| compound | functional | remark | thermochemical threshold Eth(0 K) [eV] |
|---|---|---|---|
| gas-phase dissociative electron attachment e⁻ + SeHPh → SeH⁻ + Ph | PBE0-D3(BJ)//ωB97X-D3(BJ) | not checked against measurements | 1.06 |